Simulation summary

DFT-HSE06 gives CuBC4N4 [P-43m] a computed bandgap energy of 4.8 eV.

TM gives A15 V₃Sn [Pm3̄n] a formation energy of -0.2 eV per atom. When it is measured, the formation enthalpy is -66.9 kJ/mol (cubic, 298 K).

DFT-r2SCAN predicts that RuGe [P6₃/mmc] (wurtzite input cell) has a theoretical density of 7.848 g/cm3, an average distance from each atom to its closest neighbor of 2.409 angstrom, a unit-cell parameter a of 4.173 angstrom, a cell length c of 4.874 angstrom and a smallest separation between any ruthenium atom and another atom of 2.409 angstrom.

DFT-r2SCAN predicts that Cd₂AuZn₃ [R3̄m] (+2% isotropic strain within the (0001) plane) has a density of states within about 0.2 eV of the Fermi energy of 0.231 states/eV per atom and an average in-plane normal stress (+ tensile, − compressive) of 2.354 GPa.

BEEF-vdW gives MgCd₅S₄Te₂ [P3m1] (remark: without LO-TO splitting) a highest phonon wavenumber at q = 0 (without LO–TO splitting) of 357 cm-1.

TM gives Ru₁₂Al₂In [I4/m] (remark: doubtful: the average over energy may be far from the value at the Fermi level itself, and can even change the other way) a density of states within about 0.4 eV of the Fermi energy of 1.160 states/eV per atom.

HSE06+D3(BJ) predicts that ordered Hf₀.₈Zr₀.₂S₂ [C2/m] (+4.5% shear deformation between [010] and [001]) has a computed minimum direct band gap of 1.788 eV.

DFT-PBEsol predicts that KCu₂AsO₄ [I222] (remark: without LO-TO splitting) has a highest phonon wavenumber at q = 0 (without LO–TO splitting) of 713 cm-1.

DFT-HSE06 predicts that PbCu3O4 [Pc] has a computed bandgap energy of 0.0 eV.

DFT-PBEsol gives rhombohedral perovskite BiAlO₃ (+2% isotropic strain within the (101̄0) plane) a strain energy of 6.118 meV/atom and an average in-plane normal stress (+ tensile, − compressive) of 4.603 GPa.

N12-SX predicts that NaTaO₃ [Cmmm] has a computed minimum direct band gap of 4.657 eV and a hole effective mass (harmonic mean over directions) of 2.033 m0. Experimentally, NaTaO3 (perovskite, Pnma) has a band gap of 4.0 eV (approximate).

PET-OMat-S (machine-learned potential) predicts that Cu₃AuSn₆ [R3̄m] (remark: without LO-TO splitting) has a highest phonon wavenumber at q = 0 (without LO–TO splitting) of 173 cm-1.